Simulation summary

scalar-relativistic PBE0 gives an isolated pair of neutral He and Si atoms (lowest electronic state found, relative to the separate atoms) (remark: not checked against measurements) an interaction energy ΔE_int at 0.05 Å of 5835.9 eV, an interaction energy ΔE_int at 0.07 Å of 3751.9 eV, an interaction energy ΔE_int at 0.1 Å of 2257.8 eV, an interaction energy ΔE_int at 0.125 Å of 1595.6 eV, an interaction energy ΔE_int at 0.15 Å of 1177.9 eV and an interaction energy ΔE_int at 0.2 Å of 705.7 eV.

scalar-relativistic ωB97M-V gives an isolated neutral Ca–Pt atom pair (lowest state found, E(AB) − E(A) − E(B)) (remark: not checked against measurements) an interaction energy ΔE_int at 0.7 Å of 674.5 eV, an interaction energy ΔE_int at 0.8 Å of 394.2 eV and an interaction energy ΔE_int at 0.9 Å of 236.0 eV.

scalar-relativistic LDA predicts that an isolated neutral H–Ir atom pair (lowest state found, E(AB) − E(A) − E(B)) (remark: not checked against measurements; lacks spin-orbit coupling, which matters here) has an interaction energy ΔE_int at 0.45 Å of 179.2 eV, an interaction energy ΔE_int at 0.5 Å of 130.3 eV, an interaction energy ΔE_int at 0.6 Å of 70.48 eV, an interaction energy ΔE_int at 0.7 Å of 38.59 eV, an interaction energy ΔE_int at 0.8 Å of 20.68 eV and an interaction energy ΔE_int at 0.9 Å of 10.21 eV.

scalar-relativistic Hartree-Fock predicts that an isolated neutral Nb–Te atom pair (lowest state found, E(AB) − E(A) − E(B)) (remark: not checked against measurements) has an interaction energy ΔE_int at 0.35 Å of 8377.3 eV, an interaction energy ΔE_int at 0.4 Å of 5750.1 eV, an interaction energy ΔE_int at 0.45 Å of 4126.1 eV, an interaction energy ΔE_int at 0.5 Å of 3067.6 eV, an interaction energy ΔE_int at 0.6 Å of 1777.2 eV and an interaction energy ΔE_int at 0.7 Å of 1039.0 eV.

scalar-relativistic CCSD(T) predicts that an isolated neutral Ru–Ag atom pair (lowest state found, E(AB) − E(A) − E(B)) (remark: not checked against measurements; less sure, as one determinant describes the pair poorly) has an interaction energy ΔE_int at 0.5 Å of 2971.3 eV.

scalar-relativistic r2SCAN predicts that an isolated pair of neutral S and Ga atoms (lowest electronic state found, relative to the separate atoms) (remark: not checked against measurements) has an interaction energy ΔE_int at 0.2 Å of 9369.4 eV, an interaction energy ΔE_int at 0.25 Å of 5837.3 eV, an interaction energy ΔE_int at 0.3 Å of 3773.5 eV, an interaction energy ΔE_int at 0.35 Å of 2539.0 eV, an interaction energy ΔE_int at 0.4 Å of 1781.6 eV and an interaction energy ΔE_int at 0.45 Å of 1299.1 eV.

scalar-relativistic ωB97M-V predicts that an isolated neutral Ir–Ir atom pair (lowest state found, E(AB) − E(A) − E(B)) (remark: not checked against measurements) has an interaction energy ΔE_int at 1 Å of 308.0 eV.

scalar-relativistic r2SCAN gives an isolated pair of neutral Hf and W atoms (lowest electronic state found, relative to the separate atoms) (remark: not checked against measurements) an interaction energy ΔE_int at 0.4 Å of 10120.4 eV, an interaction energy ΔE_int at 0.45 Å of 7052.2 eV, an interaction energy ΔE_int at 0.5 Å of 4960.6 eV, an interaction energy ΔE_int at 0.6 Å of 2519.1 eV, an interaction energy ΔE_int at 0.7 Å of 1345.4 eV and an interaction energy ΔE_int at 0.8 Å of 755.2 eV.